First-principles data

When the reaction [C2H3O2]* + CoCp(CO)2 → [C2H3O2]Co(C5H5)(CO)* + CO (CoCp(CO)2 = dicarbonyl(cyclopentadienyl)cobalt) at a full inhibitor layer of acetic acid (bound by AcOH + OH* → C2H3O2* + H2O; 0.7 per nm²) on methylated amorphous SiO2 (a model of SiOCH), with 2.8 Si-CH3 and 1.4 OH per nm² (1.45 nm² cell) is calculated with HSE06-D3(BJ)//r2SCAN+rVV10 (remark: not checked against measurements; one patch of a glass that a learned potential made; the slab may have a lower form), the reaction energy with the products still adsorbed, referenced to the separated reactants is 1.07 eV and the reaction energy to the fully separated products, referenced to the separated reactants is 1.25 eV.

When the reaction [C6H6N]* + Si(OH)(OtBu)3 → OH* + [C6H6N]Si(OtBu)3* (Si(OH)(OtBu)3 = tris(tert-butoxy)(hydroxy)silane) at a full inhibitor layer of aniline (bound by aniline → C6H6N* + ½ H2; 1.9 per nm²) on bare (0001) face of ruthenium (A = 1.57 nm² per cell) is calculated with optB88-vdW//r2SCAN+rVV10 (remark: not checked against measurements; an unconfirmed saddle), the apparent barrier (transition state vs. separated reactants) is -0.19 eV and the reaction barrier from the adsorbed state is 1.53 eV.

We ran transition-state theory on optB88-vdW//r2SCAN+rVV10 on the reaction [C4H10O3Si]H* + HfCl4 → [C4H10O3Si]HfCl3* + HCl at a full inhibitor layer of butyltrihydroxysilane (bound by Si(nBu)(OH)3 + OH* → SiC4H11O3* + H2O; 4.2 per nm²) on OH-terminated amorphous HfO$_2$ (6.7 OH nm⁻²) (1.19 nm² periodic slab, gas held at 10 Pa) (remark: not checked against measurements; from a constrained structure, not a true saddle; one patch of a glass that a learned potential made; the products lie above the transition state; the reference layer relaxed to a lower form; the separated products may be too high; with estimated vibrations) and found that its base-10 logarithm of the per-site net rate in s⁻¹ at 150 °C, assuming no competing reactions is -0.8, its base-10 logarithm of the per-site net rate in s⁻¹ at 250 °C, assuming no competing reactions is -0.7 and its base-10 logarithm of the per-site net rate in s⁻¹ at 350 °C, assuming no competing reactions is -0.8.

When MoCl5 adsorbed on a full inhibitor layer of 1-octanethiol (bound by OctSH → C8H17S* + ½ H2; 5.6 per nm²), less one molecule per cell, on TiN(100) (clean surface) (1.78 nm² periodic slab, gas held at 10 Pa) is calculated with transition-state theory on r2SCAN+rVV10 (remark: not checked against measurements; the adsorbed precursor is ionized, so this holds only at about one per cell; the reference layer relaxed to a lower form; with estimated vibrations), the log10 of the equilibrium fractional coverage by the intact molecule at 400 °C, ignoring reactions is -6.4.